First-principles data

orthorhombic Hf3ZrC2N2 (Pmm2), neutral hafnium monovacancy (site 3 of 3), 32-atom cell, from the pure elements / vdW-DF-cx (remark: doubtful: it includes the strain energy of another functional's geometry) / defect formation energy 5.36 eV
monoclinic TaSnS4 (P2/m), neutral antisite tantalum on the tin sublattice, 24-atom cell, from the pure elements / r²SCAN (remark: doubtful: it includes the strain energy of another functional's geometry) / defect formation energy -1.99 eV
monoclinic ordered Si0.75Ge0.25O2 (C2), neutral oxygen monovacancy (site 3 of 4), 48-atom cell, from the pure elements / PBE+D3 (remark: doubtful: it includes the strain energy of another functional's geometry) / defect formation energy 5.16 eV
Hf2CN (R-3m), neutral C vacancy, 28-atom cell, from the pure elements / r²SCAN / defect formation energy 2.57 eV
trigonal Mg2AsI (P3m1), neutral arsenic monovacancy, 36-atom cell, from the pure elements / PBEsol / defect formation energy 3.10 eV
Ge5Si3 (P1), neutral Ge vacancy (site 10 of 10), 32-atom cell, Si-rich / r²SCAN (remark: doubtful: it includes the strain energy of another functional's geometry) / defect formation energy 2.86 eV
A15 V3Co, neutral antisite vanadium on the cobalt sublattice, 32-atom cell, Co-rich / MACE-MPA-0 (machine-learned potential) / defect formation energy 1.06 eV
cubic rubidium magnesium hydride, neutral magnesium self-interstitial, 40-atom cell, from the pure elements / LDA (remark: doubtful: it includes the strain energy of another functional's geometry) / defect formation energy 4.43 eV
Sr2HfTiO6 (I4/m), neutral Ti-on-Hf antisite, 40-atom cell, from the pure elements / MACE-MPA-0 (machine-learned potential) / defect formation energy 1.27 eV
rhombohedral MnSe (manganese selenide) (R-3m), neutral nitrogen interstitial defect, 28-atom cell, Mn-rich / PET-OMat-S (machine-learned potential) / defect formation energy 1.34 eV
monoclinic Si3CGe2 (Cm), neutral silicon monovacancy (next to 2 C), 30-atom cell, from the pure elements / PBE (remark: doubtful: it includes the strain energy of another functional's geometry) / defect formation energy 1.58 eV
monoclinic Ba2MnO3 (C2/c), neutral oxygen self-interstitial, 24-atom cell, from the pure elements / PBE (remark: not the ground state; doubtful) / defect formation energy -2.83 eV